AgPbMn2Cl8 (P-1)
functional: r2SCAN+U+rVV10
calculated VBM–CBM gap: 0.00 eV